Compound	Space group	System	Functional	γ<sub>surf</sub> [J/m²]
Tb	R-3m	(10-14) surface	r2SCAN+rVV10	1.20
trigonal Sc<sub>2</sub>SeS<sub>2</sub>(0001) slab	P-3m1	-	r2SCAN+rVV10	0.17
cubic IrMgY<sub>4</sub>(100) slab	F-43m	-	DFT-r2SCAN	1.14
monoclinic Ga<sub>3</sub>Mg<sub>3</sub>Li(20-1) slab	C2/m	-	DFT-r2SCAN	0.71